Task: estimate the DFT (r2SCAN) result for TiNb₂ [P3̄m1, no. 164].
Answer: atomic volume 17.8 A^3/atom

Task: estimate the isotropic Eliashberg theory in PBEsol result for Th₄C₃N [Pm3̄m, no. 221].
Answer: superconducting critical temperature T_c from the isotropic Eliashberg equations 8.0 K

Q: What does r²SCAN+rVV10 give for Pb2(I2)(CO3)2 [P21/c]?
A: The density is 5.62 g/cm3, the energy relative to competing phases is 77 meV/atom and the crystal binding energy relative to isolated atoms is 4.67 eV/atom.

Task: estimate the DFT (r2SCAN) result for CaCu2SnSe4 [I222].
Answer: theoretical direct band gap 0.64 eV